According to DFT-PBEsol, B2 YZn (+2% biaxial strain in the (111) plane) has a unit-cell edge length a of 3.555 Å, a crystallographic density Dx of 5.706 g cm⁻³, an average nearest-neighbor distance of 3.017 Å, a minimum first-shell distance around Zn of 3.017 Å, a maximum distance from Zn to its first-shell neighbors of 3.099 Å and an out-of-plane strain ε⊥ for the (111) orientation of -1.028 %. Experiment gives unstrained YZn (CsCl type, Pm-3m) a = 3.577 Å (298 K).
According to PBE+U, K₂CrTa₅O₁₅ in Cmmm, #65 has a mean atomic volume of 13.4 Å^3/atom.
At the DFT-PBEsol level, rock-salt SnTe in Fm-3m (+2.4% uniaxial strain along [110], other dimensions held) shows an E_strain of 4.580 meV/atom and a uniaxial tensile stress (negative in compression) of 1.885 GPa.
At the GFN1-xTB (tight binding) level, 3R-WS₂ in R3m, #160 shows a theoretical minimum direct band gap of 2.160 eV. Experiment gives it a smallest direct gap of 2.06 eV (3R, 77 K, A exciton transition energy, exciton binding not added).
At the DFT-PBEsol level, CoNi₂Cu in P2/m, #10 (-2.4% uniaxial strain along [010]) shows a mean atomic volume of 10.5 Å^3/atom.
According to DFT-PBE, In₈N₇As in Cm, #8 (+2% biaxial strain in the (100) plane, other dimensions held) has a theoretical band gap of 0.00 eV.
At the DFT-r2SCAN level, orthorhombic Ca₂Si (-3% uniaxial strain along [010], other dimensions held) (remark: without LO-TO splitting) shows a highest optical phonon frequency at Γ of 281 1/cm.
According to DFT-PBE, ordered Ga₀.₅Al₀.₅P in P3m1, #156 (remark: without LO-TO splitting) has a highest optical phonon frequency at Γ of 425 1/cm.
At the r2SCAN+rVV10 level, MnZrO₃ in R3̄, #148 (on the lattice of MnTiO3) shows a magnetic moment of 0.00 μ_B/atom.
At the DFT-r2SCAN level, CaVO₃ in Cmcm, #63 shows a largest atomic spin magnetic moment of 1.025 Bohr magnetons.
At the DFT (LDA) level, KLaO₂ in R3̄m, #166 (remark: without LO-TO splitting) shows a highest optical phonon frequency at Γ of 422 1/cm.
At the MACE-MPA-0+D3(BJ) (machine-learned potential) level, ordered Ge₀.₅Si₀.₅O₂ in P2, #3 shows an E_form of -2.41 eV/atom.
At the PBE+D3(BJ) level, 2H-WSe₂ (-1.5% biaxial strain in the (0001) plane) shows an out-of-plane strain ε⊥ for the (0001) orientation of 0.606 %.
According to DFT (LDA), TiVO₄ in I4̄m2, #119 (+6.75% shear strain between [110] and [001]) has an electronic DOS in a window of about ±0.2 eV centered on the Fermi energy of 0.582 states/eV per atom, a spin polarisation near the Fermi level of 86.56 %, a largest atomic spin magnetic moment of 0.831 Bohr magnetons, an E_strain of 7.637 meV/atom and a σ_shear of 3.382 GPa.
According to DFT-PBEsol, AuInS₂ in P3m1, #156 (remark: doubtful) has a mean Fermi velocity ⟨vF⟩ of 3.907 10⁵ m/s.
According to DFT-PBEsol, monoclinic Cu₂SnS₃ (-1% biaxial strain in the (001) plane) has an E_strain of 1.919 meV/atom and an average in-plane stress (σxx + σyy)/2 (tensile > 0) of -1.422 GPa.